Calculated properties

MgHgH3F (Amm2), under 8 GPa by HSEsol => calculated bandgap energy 1.2 eV
Y3TaO7 (C2221), uniaxially strained by -2% along [010] by HSE06@PBE => calculated smallest direct gap 5.718 eV